Calculated properties

rVV10 predicts that a neutral Se monovacancy (site 3 of 5) in HfSn3S3Se5 (P3m1, no. 156) (36-atom cell) has a computed largest E_g near the Fermi energy of 0.213 eV and a computed energy of the lowest unoccupied state relative to the highest occupied state of 0.213 eV.
r2SCAN+SOC gives the (100) SrPt2Zn4 surface (P4_2/mnm, no. 136) (11.5 Å film) a vacuum work function of 4.0 eV.
DFT (r2SCAN) gives a neutral Cu-on-La antisite in SrLaCuTe3 (P-1) (36-atom cell) (remark: doubtful: the moment doesn't fit the electron count, so bands are partly filled on this k-mesh) a net μ_spin per cell of 1.001 μB and a largest atomic spin magnetic moment of 0.207 μB.
PBEsol+DMFT gives Mo-site Bi in MoVS2Se2 (P-6m2, no. 187) (1 in 4) a max. long-lived d moment (PM state) of 0.661 μB and a maximum equal-time d-shell moment of 1.887 μB.
DFT (r2SCAN) predicts that Cu-site Cd (site 1 of 2) in Cu3BiSe4 (Pmn2_1, no. 31) (1 in 12) has a unit-cell parameter a of 8.079 Å, a b of 6.975 Å, a c-axis length of 6.789 Å, a mean distance between the dopant and its 4 nearest neighbours of 2.641 Å and a volumetric strain based on volume per atom of 2.481 %.
BLYP predicts that BaTiBi3 (P6_3/mmc, no. 194) has an average DOS within approximately ±0.4 eV of the Fermi level of 0.644 states/eV per atom.
SevenNet-l3i5 (machine-learned potential) gives SrCaZrPbO6 (R3, no. 146) an average volume per atom of 15 Å3/atom.
r2SCAN+rVV10+SOC predicts that Ca5AuSi2 (Fmmm, no. 69) has an average DOS within approximately ±0.4 eV of the Fermi level of 0.541 states/eV per atom.
r2SCAN+rVV10 gives Al-site Sn in a sheet of AlCl3 (1 in 8) an EA of 5.4 eV.
DFT (r2SCAN) predicts that a neutral Ta monovacancy (site 3 of 7) in Ta13Cr3 (Amm2, no. 38) (32-atom cell) has an average DOS within approximately ±0.4 eV of the Fermi level of 1.101 states/eV per atom.
HISS predicts that the (010) surface of CaZnAs (C2/m) (12.6 Å film) has a computed energy gap of 1.0 eV.
DFT (PBEsol) predicts that the (100) WRh3 surface (Pmmn, no. 59) (6.5 Å film) has an average DOS within approximately ±0.2 eV of the Fermi level of 1.267 states/eV per atom.
DFT (PBEsol) predicts that ordered Rb0.8K0.2F (I4/mmm, no. 139) has an enthalpy of formation of -2.7 eV per atom.
DFT (r2SCAN) predicts that the (11-20) RuCo2Ni surface (P-6m2, no. 187) (5.1 Å film) has an average DOS within approximately ±0.2 eV of the Fermi level of 1.015 states/eV per atom, a spin polarization near the Fermi level of -27.69 % and a largest atomic spin magnetic moment of 2.154 μB.
DFT (r2SCAN) gives a neutral C vacancy in KBC4N4 (I41/a) (40-atom cell) a mean outward NN displacement Δr around the defect of -1.045 Å and a maximum host-atom displacement of 1.066 Å.
DFT (PBEsol) predicts that Ba3Ag4Sn2 (C2/m, no. 12) has an enthalpy of formation of -0.4 eV per atom.